{"formula": "NbP", "sg": "#109", "case": "selenium-for-phosphorus substitution (SeP), dopant: Se, 25%", "xc": "SCAN", "calculated energy gap between occupied and unoccupied states [eV]": 0.000}
{"formula": "Pb5S2Se3", "sg": "#12", "case": "chlorine-for-selenium substitution (ClSe) (site 2 of 2), dopant: Cl, 11.1%", "xc": "AM05", "calculated largest gap near EF [eV]": 0.465, "calculated energy gap between occupied and unoccupied states [eV]": 0.000}
{"formula": "fcc Cu", "xc": "DFT-PBE", "mean density of states in a window of roughly ±0.2 eV centred on EF [states/eV per atom]": 0.306, "average vF [10⁵ m/s]": 10.86}
{"formula": "WMo3", "sg": "#65", "case": "tantalum-for-molybdenum substitution (TaMo) (next to 8 Mo), dopant: Ta, 3.7%", "xc": "DFT-PBEsol", "unit-cell edge length a [Å]": 3.141, "cell parameter along the b axis [Å]": 4.436, "c [Å]": 8.894, "average bond length at the dopant site (8 nearest neighbors) [Å]": 2.736, "ΔV_atom/V_atom [%]": 0.193}
{"formula": "GeSSe", "case": "neutral sulfur vacancy (VS) in a sheet, 36-atom cell, μi = μi(pure element)", "xc": "PBE+D3(BJ)", "remark": "doubtful: it includes the strain energy of another functional's geometry", "formation energy E_f [eV]": 0.76}
{"formula": "Fe4Pt4Ni3Pd", "sg": "P1", "xc": "DFT (r2SCAN)", "magnetic moment [μB/atom]": 1.41}
{"formula": "orthorhombic InS", "case": "(001) surface plane, d_slab = 7.9 Å", "xc": "DFT-PBEsol", "EA [eV]": 4.31}
{"formula": "HfWO4", "sg": "#4", "xc": "PET-OMAD-S (machine-learned potential)", "V/N [A^3/atom]": 10.8}
{"formula": "Hf2SSeTe2", "sg": "#156", "case": "iodine-for-sulfur substitution (IS), 1 out of 4", "xc": "optB88-vdW", "mean density of states in a window of roughly ±0.4 eV centred on EF [states/eV per atom]": 0.401}
{"formula": "cubic double perovskite Sr2AlTaO6", "xc": "RPBE", "remark": "doubtful: it includes the strain energy of another functional's geometry", "E_form [eV/atom]": -2.83}
{"formula": "C", "sg": "#206", "case": "(001) surface plane, hydrogen-terminated film, 8.9 Å thick", "xc": "DFT (LDA)", "E_vac − E_VBM [eV]": 3.68}
{"formula": "GeSiO4", "sg": "P21/c", "case": "(010) surface, 8.7 Å film", "xc": "DFT-PBE", "calculated electronic band gap [eV]": 2.81}
{"formula": "AlN", "sg": "Fm-3m", "case": "In substituting for Al, 1 in 16", "xc": "PET-MAD-S 1.6 (machine-learned potential)", "substitution energy E_sub [eV]": 4.63}
{"formula": "Y3Ni2PdAl3", "sg": "P-6", "xc": "DFT-PBE", "mean density of states in a window of roughly ±0.4 eV centred on EF [states/eV per atom]": 0.711, "mixing enthalpy with respect to P-62m YPdAl and P-62m YNiAl [meV atom⁻¹]": -7.032}
{"formula": "Ga2ScInO6", "sg": "#146", "case": "neutral indium vacancy (VIn), cell size N_atoms = 40", "xc": "DFT-PBEsol", "total spin magnetic moment of the cell [μB]": 3, "largest single-site spin moment (m_max) [μB]": 0.389}
{"formula": "hexagonal TaSi2", "xc": "PW91", "remark": "doubtful: it includes the strain energy of another functional's geometry", "E_form [eV/atom]": -0.43, "expt.": "formation enthalpy = -27.9 kcal/mol (298 K)"}